DFT results

formula	space group	case	theory	remark	result
rhombohedral C3 Ga2 Hf5	#166	at 4 GPa	PET-OMAD-S (machine-learned potential)	without LO-TO splitting	highest phonon wavenumber at q = 0 (without LO–TO splitting) 643 cm^-1
hexagonal Cs1 S1	#187	-	DFT (LDA)	-	computed bandgap 1.12 eV
TaNiSi	F-43m	+1% biaxial strain in the (001) plane	HISS	-	atomic volume 14.8 Å^3/atom
stannite Cu2CdGeTe4	-	-	r2SCAN+D3(BJ)	-	computed bandgap 0.15 eV